Calculated properties

Mn3CuPo4 in P4/nmm, double counting: fixed, kelvin: 600 by r2SCAN+DMFT at 600 K with a fixed double counting → proportion of states on the magnetic ions at the poorer edge of the DMFT band gap, defined as 0 if the gap is absent or set by a broad band 0.00 %